Computed values

- Ga-doped, O-deficient tetragonal ZrO2 (P42/nmc) with Ga on 6.25% of cation sites and compensating vacancies on 1.56% of O sites, film constrained in plane to the (111) net of the polar phase, biaxially strained by -2%, own lowest-energy orientation, alloy modeled by one Zr30Ga2O63 SQS: HSE06 on r2SCAN+rVV10 geometries (remark: the same calculation in r2SCAN+rVV10 missed its lab check) energy relative to the antipolar Pbca film -34.4 meV per formula unit